Simulation summary

Task: estimate the DFT-LDA result for ZrO₂ (polar orthorhombic, No. 29) doped with Sc on 3.12% of cation sites and H on 1.56% of anion sites (zero stress, one Zr₃₁ScO₆₃H special quasirandom structure (SQS)) (remark: not checked against measurements).
Answer: average high-frequency dielectric constant ε_∞ 5.50

Q: What does r2SCAN meta-GGA give for polar orthorhombic (Pca21) ZrO2 with Ca on 6.25% of the cation sites and Mo on 6.25% of the cation sites (stress-free, one quasi-random Zr28Ca2Mo2O64 cell) (remark: not checked against measurements)?
A: The average high-frequency dielectric constant ε_∞ is 5.15.

Q: What does DFT-LDA give for Tb-doped monoclinic HfO₂ (P21/c) with Tb on 18.8% of cation sites and charge-compensating vacancies on 4.69% of O sites (zero stress, one Hf₂₆Tb₆O₆₁ special quasirandom structure (SQS)) (remark: not checked against measurements)?
A: The average high-frequency dielectric constant ε_∞ is 4.80.

Q: What does GGA-PBEsol give for ZrO₂, tetragonal, S.G. P42/nmc, 6.25% of cation sites occupied by Sn (epitaxially strained to the (111) plane of the polar phase at -2% biaxial strain, in its own lowest-energy orientation, single Zr₃₀Sn₂O₆₄ SQS) (remark: not checked against measurements; the tetragonal cell is distorted, and is tetragonal only on average)?
A: The average high-frequency dielectric constant ε_∞ is 5.24.

Q: What does DFT-LDA give for the polar Pca2₁ phase of ZrO₂ with 3.12 cat.% Ga and 3.12 cat.% V (zero stress, one Zr₃₀GaVO₆₄ special quasirandom structure (SQS)) (remark: not checked against measurements)?
A: The average high-frequency dielectric constant ε_∞ is 5.61.

Task: estimate the r2SCAN+rVV10 result for La/P co-doped tetragonal HfO₂ (P42/nmc) with 6.25% La and 6.25% P on the cation sites (zero stress, one Hf₂₈La₂P₂O₆₄ special quasirandom structure (SQS)) (remark: not checked against measurements; the tetragonal cell is distorted, and is tetragonal only on average; the cell is held, and may deform if free).
Answer: average high-frequency dielectric constant ε_∞ 4.60

Task: estimate the GGA-PBEsol result for tetragonal (P42/nmc) HfO2 with La on 3.12% of the cation sites and P on 3.12% of the cation sites (stress-free, one quasi-random Hf30LaPO64 cell) (remark: not checked against measurements; the tetragonal cell is distorted, and is tetragonal only on average).
Answer: average high-frequency dielectric constant ε_∞ 5.07

Task: estimate the HSE06 hybrid DFT result for polar orthorhombic (Pca21) Hf0.25Zr0.75O2 with Ga on 12.5% of the cation sites and compensating vacancies on 3.12% of the O sites (stress-free, one quasi-random Zr21Hf7Ga4O62 cell) (remark: not checked against measurements; the polar phase is strongly distorted).
Answer: average high-frequency dielectric constant ε_∞ 4.46

Q: What does DFT-LDA give for the polar Pca2₁ phase of ZrO₂ with 6.25 cat.% Ge and 6.25 cat.% Ce (zero stress, one Zr₂₈Ge₂Ce₂O₆₄ special quasirandom structure (SQS)) (remark: not checked against measurements)?
A: The average high-frequency dielectric constant ε_∞ is 5.60.

Task: estimate the GGA-PBEsol result for P42/nmc tetragonal Hf₀.₇₅Zr₀.₂₅O₂, Sc on 12.5% of cation sites, compensating O vacancies on 3.12% of O sites (zero stress, one Hf₂₁Zr₇Sc₄O₆₂ special quasirandom structure (SQS)) (remark: not checked against measurements; the tetragonal cell is distorted, and is tetragonal only on average).
Answer: average high-frequency dielectric constant ε_∞ 5.21

Task: estimate the HSE06 hybrid DFT result for Ba/Nb co-doped tetragonal Hf₀.₅Zr₀.₅O₂ (P42/nmc) with 6.25% Ba and 12.5% Nb on the cation sites (zero stress, one Hf₁₃Zr₁₃Nb₄Ba₂O₆₄ special quasirandom structure (SQS)) (remark: not checked against measurements; the tetragonal cell is distorted, and is tetragonal only on average; the cell is held, and may deform if free).
Answer: average high-frequency dielectric constant ε_∞ 4.45

Q: What does r2SCAN+rVV10 give for the tetragonal P42/nmc phase of HfO₂ with Ca on 3.12% of the cation sublattice, 1.56% of O sites vacant for charge compensation and a further 3.12% vacant without compensation (zero stress, one Hf₃₁CaO₆₁ special quasirandom structure (SQS)) (remark: not checked against measurements; the tetragonal cell is distorted, and is tetragonal only on average)?
A: The average high-frequency dielectric constant ε_∞ is 5.02.

Task: estimate the r2SCAN+rVV10 result for polar orthorhombic (Pca21) HfO2 with Sr on 3.12% of the cation sites and W on 3.12% of the cation sites (stress-free, one quasi-random Hf30SrWO64 cell) (remark: not checked against measurements).
Answer: average high-frequency dielectric constant ε_∞ 4.78

Task: estimate the r2SCAN meta-GGA result for monoclinic P21/c HfO₂ co-doped with La (9.38%) and V (9.38%) on the cation sublattice (zero stress, one Hf₂₆La₃V₃O₆₄ special quasirandom structure (SQS)) (remark: not checked against measurements).
Answer: average high-frequency dielectric constant ε_∞ 4.85

Q: What does r2SCAN meta-GGA give for monoclinic (P21/c) HfO₂ with Al on 6.25% and Gd on 6.25% of cation sites and compensating vacancies on 3.12% of O sites (zero stress, one Hf₂₈Al₂Gd₂O₆₂ special quasirandom structure (SQS)) (remark: not checked against measurements)?
A: The average high-frequency dielectric constant ε_∞ is 4.39.